Simulation summary

AlInO₂ (Pna2₁, orthorhombic) by r2SCAN meta-GGA → net magnetic moment 0.00 μB per atom
Au₂Pd₄Ag₄Po₄Te₇ (R3̄m, rhombohedral) by r²SCAN+rVV10 → net magnetic moment 0.00 μB per atom
TiAlLa₃S₇ (P6₃, hexagonal) by r2SCAN meta-GGA (remark: the magnetic order is undecided) → net magnetic moment 0.17 μB per atom
FeThC (P4₂/mmc, tetragonal) by r2SCAN meta-GGA → net magnetic moment 0.00 μB per atom
Zn2GaPS2 (Cmc21) by r2SCAN meta-GGA → net magnetic moment 0.00 μB per atom
Cu11Zn4GeSe16 (R3m) by r2SCAN meta-GGA → net magnetic moment 0.00 μB per atom
AlCo₈Mn₄Si₃ (Pm3̄m, cubic) by r2SCAN meta-GGA → net magnetic moment 1.19 μB per atom
tetraindium triselenide (In₄Se₃) (Pnnm, orthorhombic) by r²SCAN+rVV10 → net magnetic moment 0.00 μB per atom
InCd₃Mg₃ (R3, rhombohedral) by r2SCAN meta-GGA → net magnetic moment 0.00 μB per atom
NiZn₂SeO₆ (C2/c, monoclinic) by r²SCAN+U (remark: the magnetic order is undecided) → net magnetic moment 0.20 μB per atom
Lu4Zr3O12 (P-1) by r2SCAN meta-GGA → net magnetic moment 0.00 μB per atom
B₃N₂ (I4̄3d, cubic) by HSE06 hybrid DFT → net magnetic moment 0.00 μB per atom
Pd₂Be₅MgTe₈ (P4̄m2, tetragonal) by r²SCAN+rVV10 → net magnetic moment 0.00 μB per atom
MoNb₂Se (P4mm, tetragonal) by r2SCAN meta-GGA → net magnetic moment 0.00 μB per atom
Pt2VO6 (P42/mnm) by r²SCAN+U → net magnetic moment 0.00 μB per atom
Pd₆PH₂ (Pmma, orthorhombic) by r2SCAN meta-GGA → net magnetic moment 0.00 μB per atom
Ag2HgO2 (P21/c) by r²SCAN+rVV10 → net magnetic moment 0.00 μB per atom
MgYLiF₆ (P312, trigonal) by r2SCAN meta-GGA → net magnetic moment 0.00 μB per atom
NbLuO₃ (Amm2, orthorhombic) by r²SCAN+rVV10 → net magnetic moment 0.00 μB per atom
C54 titanium digermanide (Fddd, orthorhombic) by r2SCAN meta-GGA → net magnetic moment 0.00 μB per atom
OsIr₃P₃Te₃Se₂ (R3, rhombohedral) by r²SCAN+rVV10 → net magnetic moment 0.00 μB per atom
Be₆NiCo (P4/mmm, tetragonal) by r2SCAN meta-GGA → net magnetic moment 0.00 μB per atom
NiFeTi₂As₂ (I4̄2d, tetragonal) by r2SCAN meta-GGA → net magnetic moment 0.00 μB per atom
BeCd₄Te₅ (I4̄m2, tetragonal) by r²SCAN+rVV10 → net magnetic moment 0.00 μB per atom